Calculated properties

r2SCAN+U gives NiBO2 [I-42d] a shear modulus of 102 GPa and a Young's modulus of 266 GPa.

r2SCAN+rVV10 predicts that trigonal MgTiTe [P3m1] has a density of 4.02 g/cm³, an energy above competing phases of 121 meV/atom, a cohesive energy of 3.64 eV/atom and a states at Fermi level of 0.16 per eV per atom.

r2SCAN gives a (01-12)-oriented rhombohedral ordered Cs0.5Rb0.5K2P surface [R-3m] a surface energy of 0.20 J/m².

r2SCAN gives orthorhombic Li2CoSn5 [I2_12_12_1] a largest atomic moment of 0.91 μB, a magnetisation of 0.00 T, a size of the spin polarisation at Fermi level of 0.00 % and a lead of parallel spins over the best other order of -6.2 meV per magnetic atom.

r2SCAN gives Hf6V2Ge [P-3m1] a largest atomic moment of 1.92 μB, a magnetisation of 0.00 T, a size of the spin polarisation at Fermi level of 0.00 % and a lead of parallel spins over the best other order of -33 meV per magnetic atom.

r2SCAN predicts that tetragonal SrMg5Ge3 [P4/nmm] has a net moment of 0.00 μB per atom.

r2SCAN+rVV10 gives Zn2Sn2As3P [Fmm2] a net moment of 0.00 μB per atom.

r2SCAN predicts that monoclinic Ca3Ga3As4 [P2_1/m] has a density of 4.39 g/cm³, an energy above competing phases of 19 meV/atom and a cohesive energy of 3.56 eV/atom.